First-principles data

r²SCAN predicts that Ta3Ge [I-4] has a volume per atom of 17 Å³ per atom.
r²SCAN predicts that ecandrewsite (zinc metatitanate) has an ion-clamped dielectric constant (r²SCAN) of 5.32.
r²SCAN gives Ga₂Si₂O₇ [P2₁/c, #14] a D_calc of 4.24 g cm⁻³, a decomposition energy (negative if stable) of 32 meV/atom and an atomization energy per atom of 5.74 eV atom⁻¹.
r²SCAN gives GaCuMn(110) surface [Imma, #74] a work function Φ of 4.4 eV.
r²SCAN gives GeAs [R3m] a volume per atom of 25 Å³ per atom.
diffusion Monte Carlo on cohesion (with LDA's fixed nodes) gives yttrium oxytelluride [I4/mmm, #139] an atomisation energy per atom calculated with diffusion QMC of 6.62 eV atom⁻¹.
r²SCAN gives Co₂KSe₃ [Cmcm, #63] a magnetic moment per atom of 0.0 Bohr magnetons per atom.
r²SCAN predicts that Hf5ZnSb3 [P63/mcm] has a D_calc of 12.08 g cm⁻³, a decomposition energy (negative if stable) of -28 meV/atom, an atomization energy per atom of 5.15 eV atom⁻¹ and a N(EF) of 0.41 per eV per atom.